Simulation summary

hexagonal Ti(0001)/zinc-blende AlSb(111)B interface
functional: r2SCAN+rVV10
remark: this method failed a lab check: work of separation
work of separation: 3.01 J/m²

Ti2Pd deposited on O-terminated diamond(001)
functional: DFT-r2SCAN
interface energy: -5.21 J/m²

Ti(0001) on MgO(001) (rock salt structure)
functional: r2SCAN+rVV10 with HSE06 band edges
electron barrier: 1.96 eV

Pnma SrNbO3(010) on P-3m1 SrZn2P2(10-11)
functional: r2SCAN+rVV10
remark: this method failed a lab check: work of separation
work of separation: 1.27 J/m²

bcc W(111)/rhombohedral SnSb2Te4(0001) interface
functional: r2SCAN+rVV10
remark: this method failed a lab check: work of separation
work of separation: 1.82 J/m²

In0.125Al0.4375Ga0.4375As/GaAs on GaAs(001)
functional: HSE06 + spin-orbit coupling
electron barrier from the first layer into the second: -0.253 eV
hole barrier from the first layer into the second: -0.189 eV
theoretical first layer's gap: 1.746 eV
theoretical second layer's gap: 1.304 eV

tetragonal Ir3Si(001)/fluorite CaF2(110) interface
functional: r2SCAN+rVV10
remark: this method failed a lab check: work of separation
work of separation: 0.67 J/m²

crystalline Zr3TaC4 on amorphous Al2O3
functional: DFT-r2SCAN
remark: a learned potential made the glass; this method failed its lab check
effective work function: 3.974 eV

β-SiB3(100) with a cubic GaN(100) overlayer
functional: r2SCAN+rVV10 with HSE06 band edges
valence offset (film less substrate): -0.66 eV
conduction offset (film less substrate): 0.15 eV

NiSi deposited on BAs(001)
functional: r2SCAN with HSE06 band edges
remark: this method failed a lab check: a barrier's change between two contacts on one III–V crystal; this method failed a lab check: a barrier's change between two nitrides or other such compounds on Si or Ge
electron barrier: 1.33 eV
hole barrier: 0.43 eV

Co3Rh on top of ZrO2
functional: r2SCAN with HSE06 band edges
remark: a learned potential made the glass; doubtful
hole barrier: 3.433 eV

CoSi deposited on Si(110), with segregated Al
functional: DFT-r2SCAN
interface energy: 1.50 J/m²

interface of AgTaO3 with Sr0.5Ca0.5Hf0.5Sn0.5O3, (001) orientation, at the in-plane lattice constant of AgTaO3
functional: a dielectric-dependent hybrid + spin-orbit coupling
hole barrier from the first layer into the second: 1.238 eV
theoretical first layer's gap: 3.324 eV
theoretical second layer's gap: 7.022 eV

tetragonal InGaAs2(100) [zincblende (110)] with a cubic InAs(110) overlayer, lattice match 3
functional: r2SCAN+rVV10
remark: this method missed its lab check
valence offset (film less substrate): -0.07 eV
conduction offset (film less substrate): -0.28 eV

film of Sb(0001) on SnO2(110) (rutile type)
functional: r2SCAN+rVV10
remark: this method failed a lab check: a work of adhesion's change between two substrates
work of separation: 0.63 J/m²
work of adhesion (at most twice the metal's surface energy): 0.60 J/m²
contact angle: 0 degrees

CuS on GaSb(001)
functional: r2SCAN with HSE06 band edges
remark: this method failed its lab check
electron barrier: 0.57 eV
hole barrier: -0.03 eV